Calculated properties

## ordered Na0.5Li0.5Se (space group P3m1), ordering with P3m1 symmetry, 25% of pairs unlike
PET-OMat-S (machine-learned potential) results
energy relative to the P3m1 order with 50% unlike pairs: 1.534 meV/atom